Computed values

## c-Si, indium–silicon defect pair (In<sub>Si</sub>–Si<sub>i</sub>), charge 0, spin 1/2, about Cs symmetry, nucleus: Si with 6 Si at 2.46 to 2.80 Å and 1 In at 2.52 Å, part of the defect and with the most spin
PBEsol on HSE06 geometries results
remark: probably depends on the cell's size
site spin magnetisation (Voronoi-cell integration): 0.100 electrons

## ferroelectric orthorhombic HfO<sub>2</sub>, oxygen self-interstitial (O<sub>i</sub>), charge +1, spin 1/2, about C1 symmetry, nucleus: Hf with 7 O at 2.03 to 2.25 Å, 4.56 Å from the atom with the most spin
PBEsol on HSE06 geometries results
remark: this charge is never the stable one; the electron may be partly the host's own
site spin magnetisation (Voronoi-cell integration): 0.003 electrons

## 4H-SiC (P6<sub>3</sub>mc), iron interstitial defect (Fe<sub>i</sub>), 4H polytype, charge 0, spin 1, about C3v symmetry, nucleus: Si with 4 C at 1.87 to 1.94 Å and 1 Fe at 2.33 Å, 2.33 Å from the atom with the most spin, mean of 3 alike
r2SCAN on HSE06 geometries results
site spin magnetisation (Voronoi-cell integration): 0.003 electrons

## β-Si<sub>3</sub>N<sub>4</sub>, carbon–vacancy defect pair (CSi–VN), charge -2, spin 1/2, on the N site with 3 Si at a mean 1.74 Å, about C1 symmetry, nucleus: Si with 3 N at 1.80 to 2.03 Å and 1 C at 1.97 Å, 1.97 Å from the atom with the most spin
DD-PBE0 on HSE06 geometries results
site spin magnetisation (Voronoi-cell integration): 0.019 electrons

## alpha-quartz SiO<sub>2</sub>, substitutional iron impurity at the silicon site (FeSi), charge -2, spin 2, about C2 symmetry, nucleus: Si with 4 O at 1.55 to 1.65 Å, 3.14 Å from the atom with the most spin, mean of 2 alike
r2SCAN on HSE06 geometries results
site spin magnetisation (Voronoi-cell integration): 0.009 electrons